AlSiCN (P3m1) (temperature: 300, grain: 20) was studied in DFT-r2SCAN, where its r2SCAN-BTE phonon thermal conductivity at 300 K, maximised over all directions equals 333.97 W m⁻¹ K⁻¹, its direction-averaged phonon thermal conductivity of the isotopically pure crystal at 300 K from the Boltzmann transport equation with r2SCAN equals 308.68 W m⁻¹ K⁻¹, its four-phonon scattering rate of heat-carrying phonons normalized to their total rate at 300 K (Boltzmann equation, r2SCAN functional) equals 1.6 %, its κ-weighted median phonon MFP (r2SCAN, BTE, 300 K) equals 452.2 nm, its phononic thermal conductivity κph parallel to the crystallographic a axis at 300 K from the BTE at the r2SCAN level equals 333.97 W m⁻¹ K⁻¹ and its phonon thermal conductivity along b at 300 K from r²SCAN Boltzmann transport calculations equals 333.97 W m⁻¹ K⁻¹.

Within DFT-r2SCAN, ZnSb2 (P4_12_12) is found to have a magnetic moment of 0.00 μB/atom.

LiScPtSi (F-43m) was studied in Meep, on r2SCAN with the gap of HSE06, where its extinction ratio of the wire grid at 365 nm equals 46.6 dB and its wire grid polarizer transmission (365 nm) equals 61 %.

Within DFT-r2SCAN, an ordered Hg0.5Cd1.5InAsS2(21-3) slab (Pm) is found to have a γ_surf of 0.47 J/m2.

Within DFT-r2SCAN, chalcopyrite zinc tin nitride is found to have a volume of 13.5 Å^3/atom.

BePtS2 (P-4m2) was studied in DFT-HSE06, where its computed VBM–CBM gap equals 2.30 eV.

Ru4RhPdAg6Zn3Ge2Si (P4mm) was studied in DFT-PBEsol, where its elastic shear modulus equals 61 GPa and its E-modulus equals 163 GPa.

Within DFT-r2SCAN, RaTcO3 (R-3m) is found to have a volume of 14.7 Å^3/atom.

an ordered AgMg2.5Cd1.5I9(03-32) slab (P321) was studied in r2SCAN+rVV10, where its γ_surf equals 0.22 J/m2.

CdGa2SnP4 (I-42m) was studied in DFT-HSE06, where its computed VBM–CBM gap equals 1.70 eV.

Within DFT-r2SCAN, a Cu2Pt4SiB2S10(010) slab (P222_1) is found to have a γ_surf of 0.74 J/m2.

Within AMSET without the carriers' screening of phonons (r2SCAN's bands fitted to HSE06's, with spin-orbit coupling), ordered HgAs1.5P0.5 (P2_1) is found to have a p-type carrier mobility at 600 K computed with AMSET of 16 cm²/(V s), an AMSET power factor S²σ at optimal hole doping at 600 K of 16.2 μW/(cm K²), a Seebeck coefficient calculated with AMSET at 600 K and a hole concentration of 10¹⁹ cm⁻³ of 456 μV/K, a peak p-type ZT at 600 K with an assumed lattice thermal conductivity of 0.74, an AMSET-calculated p-type mobility at 600 K along the axis with the second-highest mobility of 15 cm²/(V s) and a hole POP scattering rate at 600 K (undoped crystal) of 114.1 per ps.

Ti2IrCuGe2 (I-42d) was studied in DFT-HSE06, where its computed smallest direct gap equals 0.87 eV, its crystallographic density Dx equals 8.37 g/cc and its energy above the lowest-energy combination of other phases equals 44 meV per atom.

Within DFT-r2SCAN, W5O12F2 (Cmmm) is found to have an E_form of -2.22 eV per atom.

beta-Si3N4 (P63/m) was studied in DFT-HSE06, where its computed smallest direct gap equals 6.00 eV. In experiments on Si3N4 (c (cubic), Fd-3m), the band gap is 4.8 eV.

Within r2SCAN+rVV10, Na3BiSe3 (Pnma) is found to have a volume of 26.4 Å^3/atom.